First-principles data

[rev-vdW-DF2] SiH2OC(CH3)(CHC(CH3)(O))(a) → SiHOC(CH3)(CHC(CH3)(O))(a) + H(a) on molybdenum(111) (remark: this method missed its lab check): activation energy (E_a) relative to the adsorbed reactant state = 0.22 eV
[rev-vdW-DF2] *Ru(CO) → *Ru + *CO on Ru(0001) (remark: this method missed its lab check): activation energy (E_a) relative to the adsorbed reactant state = 0.27 eV